Computed values

compound & space group & case & theory & result \\
\hline
LiTl$_2$FeF$_6$ & Fm-3m & - & DFT-LDA & maximum local spin moment 4.062 μB \\
Y$_2$Ir$_4$Ge$_3$Si & P-4m2 & neutral silicon vacancy, 40-atom cell & HSE06 hybrid DFT & DOS within ~0.4 eV of E$_F$ 0.403 states/eV per atom \\
WTiSi$_2$C$_4$ & P3m1 & - & PET-MAD-S 1.6 (machine-learned potential) & lowest optical-branch frequency at the BZ center (negative for an imaginary mode) 97.34 cm-1 \\
ZrMnGe & I4/mmm & - & PET-OMat-S (machine-learned potential) & cell volume per atom 16.5 Å³ per atom \\